## rhombohedral Sc₈SeSi₃Te₄ (R-3m), Bi atom occupying a Sc lattice site (Bi_Sc) (next to 3 Si and 3 Te), 1-in-16 replacement
optB88-vdW results
density of states within about 0.4 eV of the Fermi level: 0.369 states/eV per atom

## tetragonal GeNi₃Se₄ (I-42m), neutral Ni vacancy (V_Ni) (site 2 of 2), calculated in a cell of 32 atoms
HSE12s results
remark: doubtful: the cells may be in different spin or electronic states, so their differences needn't come from the stated change
density of states within about 0.4 eV of the Fermi level: 0.457 states/eV per atom

## NdOs4P12 (Im-3), Fe substituting for Os, 1 in 8
DFT-r2SCAN results
density of states within about 0.4 eV of the Fermi level: 0.443 states/eV per atom
spin polarisation near the Fermi level: 3.08 %
net spin moment of the cell: 6.274 μB
largest spin moment on one atom: 3.145 μB

## Ta (Im-3m), Hf substituting for Ta, 1 in 32
DFT-r2SCAN results
density of states within about 0.4 eV of the Fermi level: 1.274 states/eV per atom

## trigonal F₂LiMn₃S₄ (P-3m1), Se atom occupying a S lattice site (Se_S) (3-fold site), 1-in-12 replacement
DFT-PBEsol results
density of states within about 0.4 eV of the Fermi level: 0.316 states/eV per atom
spin polarisation near the Fermi level: 64.03 %
net spin moment of the cell: 35.92 μB
largest spin moment on one atom: 4.519 μB

## orthorhombic La₂Te₅ (Cmcm)
HSE06+D3(BJ) results
density of states within about 0.4 eV of the Fermi level: 0.187 states/eV per atom

## orthorhombic Br₂ClHfK (Cmcm)
DFT (LDA) results
density of states within about 0.4 eV of the Fermi level: 0.356 states/eV per atom

## rock-salt CdO
DFT (LDA) results
density of states within about 0.4 eV of the Fermi level: 0.269 states/eV per atom

## Co20Al3B6 (Fm-3m), S substituting for B, 1 in 6
DFT (LDA) results
density of states within about 0.4 eV of the Fermi level: 1.091 states/eV per atom
spin polarisation near the Fermi level: -38.79 %
net spin moment of the cell: 15.2 μB
largest spin moment on one atom: 1.137 μB

## orthorhombic N₅Ta₃W₂ (Amm2)
r²SCAN-L results
density of states within about 0.4 eV of the Fermi level: 0.358 states/eV per atom

## monoclinic Ba₂CaTe₄Y (P2/m)
AM05 results
density of states within about 0.4 eV of the Fermi level: 0.316 states/eV per atom

## rhombohedral Rh₂RuSc₄Sn (R-3m), Zn atom occupying a Sn lattice site (Zn_Sn), 1-in-4 replacement
DFT-HSE06 results
density of states within about 0.4 eV of the Fermi level: 0.385 states/eV per atom

## tetragonal AgMnPd₁₄ (P4/mmm)
DFT-PBEsol results
density of states within about 0.4 eV of the Fermi level: 1.395 states/eV per atom
spin polarisation near the Fermi level: 5.82 %
largest spin moment on one atom: 3.956 μB

## hexagonal Mo₃Te₈Ti (P-6m2), neutral Te vacancy (V_Te) (site 1 of 4), calculated in a cell of 36 atoms
r²SCAN+SOC results
density of states within about 0.4 eV of the Fermi level: 0.338 states/eV per atom

## orthorhombic BiHfNi (Pmma)
r²SCAN+D3(BJ) results
remark: doubtful: the average over energy may be far from the value at the Fermi level itself, and can even change the other way
density of states within about 0.4 eV of the Fermi level: 0.549 states/eV per atom

## Zr5P2Se4 (C2/m), neutral P-on-Zr antisite (site 3 of 3), 33-atom cell
DFT-r2SCAN results
density of states within about 0.4 eV of the Fermi level: 0.328 states/eV per atom